Simulation summary

## WC-type NbN, partner: Ni(111)
r2SCAN meta-GGA results
adhesion work on the Ni(111) surface (r2SCAN meta-GGA): 4.94 J m-2
wetting ratio Wad/2γ with Ni(111) (r²SCAN): 1.16